β-Si3N4(0001) surface with 6.0 OH/nm² and 6.0 NH/nm², ordered monolayer of the silanetriol C7H10O3Si (O-H* + R-Si(OH)3 → O-Si(OH)2R* + H2O, R = benzyl), 4 molecules per nm², 2 per cell by rev-vdW-DF2 (remark: the silanes aren't cross-linked) → average number of bonds to the surface 1 per molecule, average length of the bonds between the molecule's silicon and surface oxygen 1.65 angstrom
clean wz-ZnO(10-10) surface, ordered monolayer of the thiol C2H6S (R-SH → RS* + H*, R = ethyl, H* on a surface anion), 3.98 molecules per nm², 2 per cell by rev-vdW-DF2 → average number of bonds to the surface 1.5 per molecule, average length of the bonds between the molecule's sulfur and surface zinc 2.35 angstrom
bare tetragonal SrTiO3(001), TiO2-ended, ordered monolayer of the amine C6H7N (R-NH2 → RNH2*, R = phenyl), 4.95 molecules per nm², 3 per cell by rev-vdW-DF2 (remark: not every molecule is bonded to the surface) → average number of bonds to the surface 0.67 per molecule, average length of the bonds between the molecule's nitrogen and surface titanium 2.26 angstrom
clean monoclinic ZrO2(-111), ordered monolayer of the phosphonic acid C6H2F5O3P (R-PO(OH)2 → RPO3H* + H*, R = pentafluorophenyl, H* on a surface anion), 2.25 molecules per nm², 1 per cell by rev-vdW-DF2 (remark: protons moved, so the layer isn't quite the equation's product) → average number of bonds to the surface 3 per molecule, average length of the bonds between the molecule's oxygen and surface zirconium 2.19 angstrom